Compound  Symmetry  Functional  Ordinary index no at 589 nm (E ⊥ c)  Refractive index n in the crystallographic c direction at λ = 589 nm
Li2TlMnBr6  R-3  r²SCAN+U+rVV10 shifted to the HSE06 gap  1.87  1.34